SnGeBi2Sb2Te8 (P2, No. 3) was studied in r2SCAN meta-GGA (remark: doubtful: it includes the strain energy of another functional's geometry), where its formation energy equals -0.08 eV per atom.